Computed values

PBE0 run on Sb2ScBiSe3Te3 in No. 6 (remark: doubtful: it includes the strain energy of another functional's geometry) finished: E_mix (ref. Sb2Sc2Se3Te3 and Sb2Bi2Se3Te3, both R3m) = -11.16 meV/atom